Computed values

Q: What does PBEsol ΔSCF on r²SCAN geometries give for the Se_Si-Sn_Si associate in Si (charge +2, atom: Se with 3 Si at 2.48 Å and 1 Sn at 2.74 Å, part of the defect) (remark: such values missed their lab check, which had only other elements; one k-point can split like atoms by about 0.3 eV; less sure, as charge may have moved towards the hole)?
A: The Se 3d core-level shift with respect to Se_Si in the 0 charge state is 1.06 eV.

Task: estimate the HSE06 ΔSCF on r²SCAN geometries result for the Re_W defect in 2H-WSe2 (2H polytype, at the measured lattice, charge +1, atom: Se with 1 Re at 2.51 Å and 2 W at 2.52 Å, 2.5 Å from the defect) (remark: such values missed their lab check, which had only other elements).
Answer: Se 3d core-level shift relative to the perfect crystal 0.59 eV